DFT results

compound	space group	case	functional	remark	result
α-cristobalite SiO₂(101) with 4.9 single Si-OH groups per nm²	-	reaction O-Cu(hfac)* + H2O → O-Cu(OH)* + Hhfac (co-reactant's ligand exchange; following O-H* + Cu(hfac)2 → O-Cu(hfac)* + Hhfac; the grafted Cu is bonded to one O of the surface), 1.63 nm² slab cell	transition-state theory on ωB97M-V//r2SCAN+rVV10	r2SCAN+rVV10 missed its lab check on barriers; a higher saddle may lie on the way; the products lie above the transition state	common logarithm of the rate constant in s⁻¹ for the adsorbed reactant to cross the barrier at 400 °C 2.7
adsorbate-free wurtzite-type ZnO(101̄0)	-	C atom (in C2H3O2; bonded to 3 H and C) of reacted acetic acid (split into C2H3O2 (on Zn) and H (on O)), 0.75 nm⁻² coverage	r2SCAN on r2SCAN+rVV10 geometries	other products may be lower	ground-state q_Bader(C) 0.09 e; net Bader charge of the core-ionized carbon atom, core-hole charge included -1.12 e; core-hole-induced increase in the adsorbate's Bader electron count (overestimates CT) 0.15
initially clean m-HfO₂(1̄11) carrying 0.8 added HF per nm²	-	recoil ejection of F from the surface, 8.47 eV primary knock-on atom F, 0.81 Å deeper than the outermost atom, 2 F–Hf bonds to the slab, directed along the normal toward vacuum, 1.31 nm² cell, 0 K, one simulation	r2SCAN molecular dynamics	the fragment may still share charge with the slab where its flight was stopped	displacement of F along the outward surface normal after 5.91 fs 0.54 Å; displacement of F along the outward surface normal after 12.35 fs 1.07 Å; displacement of F along the outward surface normal after 18.33 fs 1.52 Å; displacement of F along the outward surface normal after 26.37 fs 2.05 Å; displacement of F along the outward surface normal after 35.26 fs 2.57 Å; displacement of F along the outward surface normal after 44.26 fs 3.05 Å
H-covered Si(111)	-	reaction Cl(g) + H* → HCl(g) (abstraction by a radical) at a surface Si atom, 1.15 nm² cell	r2SCAN+rVV10	other bonds change too	ZPE contribution to ΔE_rxn (separated products relative to separated reactants) -0.03 eV
near-interface Ga dangling bond backed by three N, SiO₂ on the polar faces of Al₀.₂₅Ga₀.₇₅N	-	0.6 Å into the Al0.25Ga0.75N from interface 1, the metal face, (0001), of Al0.25Ga0.75N against SiO2, total charge 0, reaction: among the atoms of Ga• + NH3, a step that breaks N-H and forms Ga-H	HISS	one path at one site in one model; a more direct path may be much lower; not checked against measurements	energy of the transition state with respect to the neutral dangling bond plus free NH₃ 0.20 eV
nickel monosilicide	Pnma	Sc on the Ni site (Sc(Ni))	RPBE on r2SCAN geometries	not checked against measurements	heat of solution of scandium (references: bulk Sc and bulk Ni) 1.90 eV
amorphous HfOF2	-	reaction Hf(HCOO)* + F* + HCOOH(g) → Hf(HCOO)2* + HF(g) at a top Hf atom (originally bonded to 6 F), 1.39 nm² cell	r2SCAN+rVV10	not checked against measurements; a state may be metastable; one site of one small amorphous model	reaction energy of the ligand's uptake -0.49 eV
clean iridium (111) surface	-	ordered monolayer of the amine C12H27N (R-NH2 → RNH2*, R = dodecyl), 4.49 molecules/nm², 2 per cell	BEEF-vdW on rev-vdW-DF2 geometries	not checked against measurements; a thicker slab probably binds a little more strongly	average reaction energy per adsorbate (uncoated surface and gas as reference, negative = favourable) -1.40 eV
exchange reaction SiH₂I₂(g) + SnCl₄(g) → SiHClI₂(g) + SnHCl₃(g)	-	-	transition-state theory with Eckart tunneling on ωB97M-V//ωB97X-D3(BJ)	not checked against measurements	common logarithm of the limiting high-pressure reaction probability per collision at 100 °C -23.6; common logarithm of the limiting high-pressure reaction probability per collision at 200 °C -19.9; common logarithm of the limiting high-pressure reaction probability per collision at 300 °C -17.5; common logarithm of the limiting high-pressure reaction probability per collision at 400 °C -15.8
amorphous oxide with a metal composition of In:Ga:Zn = 3:2:1	-	O atom (bonded to 3 In and 1 Ga; 2.96 Å from the defect) at an O vacancy holding one H (charge -1; as H on metal; the missing O was bonded to 1 In, 1 Ga and 1 Zn; nearest metals In at 1.7 Å, Ga at 1.8 Å, Ga at 2.7 Å, Ga at 3.1 Å and In at 3.7 Å)	HSE06 on r2SCAN geometries	such values missed their lab check; a learned potential made the glass; metals trap two of the electrons, and in HSE06 such forms are almost never as stable as charge +1; includes a lasting rearrangement of the glass	NQCC C_Q for ¹⁷O -2.42 MHz
surface step SiH₃CH₃* → CH₃* + SiH₃* on Si-terminated tetragonal MoSi₂(112) with a preadsorbed Cl coverage of 8.1 nm⁻²	-	simulation cell of 1.24 nm² in the surface plane	optB88-vdW//rev-vdW-DF2	not checked against measurements; the surface itself rearranges; the layer rearranges into a higher form than its reference, and a lower one may exist; the layer has a lower arrangement that the search missed; may include a further rebuilding of the surface	ΔrE for separately adsorbed species 0.93 eV
BP (F-43m) with S replacing 1.56% of the P atoms (6.7×10²⁰ cm⁻³)	-	periodic charge-neutral doping, pristine r2SCAN lattice constants, SOC not included	r²SCAN	not checked against measurements	εF − εc for the undoped host with a jellium background at matched electron concentration 0.193 eV
(110) surface of germanium with every outermost atom terminated by a single hydrogen atom	-	etch step (*Ge)(*GeH)2GeH + CF2(g) → (*Ge)(*GeH)GeH-CF2-*GeH (CF2 inserting into the Ge-Ge chain bond), periodic slab with a lateral area of 1.36 nm²	r2SCAN+rVV10	-	shorter of the two new Ge-C bond lengths in the product 2.00 Å; Ge-C bond length formed in the reaction, product geometry, longer of two 2.00 Å
layered hexagonal phase of AlN containing indium at 4.17% and lutetium at 4.17% of the cation sites, constrained to stay flat	-	stress-free, Al₄₄In₂Lu₂N₄₈ SQS supercell, one configuration	r2SCAN+rVV10	-	mean Bader charge on Al atoms 2.52 e; mean Bader charge on In atoms 1.65 e; mean Bader charge on Lu atoms 1.93 e; mean Bader charge on N atoms -2.46 e
alpha-aluminum oxide	-	Re on the Al site (Re(Al)), charge -1, spin 1/2, about C1 symmetry, nucleus: Al with 6 O at 1.81 to 2.00 Å, 3.28 Å from the atom with the most spin	HSE	the isotropic part lacks core polarization	aluminum-27 A-tensor principal value closest to zero 8.67 MHz; intermediate-magnitude principal component of A(²⁷Al) 9.29 MHz; principal ²⁷Al hyperfine coupling of largest magnitude 11.3 MHz
amorphous In-Ga oxide (In:Ga = 2:1)	-	In atom (bonded to 5 O; to 6 O without the defect; 2.14 Å from the defect) at an O vacancy (charge +2; the missing O was bonded to 3 In and 1 Ga; nearest metals Ga at 1.8 Å, In at 2.1 Å, In at 2.1 Å, In at 2.6 Å and Ga at 3.8 Å)	r²SCAN	such values missed their lab check, which had only other elements; a learned potential made the glass; includes a lasting rearrangement of the glass	quadrupole coupling constant C_Q of ¹¹⁵In -174 MHz; asymmetry parameter η of the electric field gradient tensor 0.69